Computed values

crystal & symmetry & method & bulk modulus [GPa] \\
\hline
RbCsTe & P4/nmm, #129 & SevenNet-0 (machine-learned potential) & 6 \\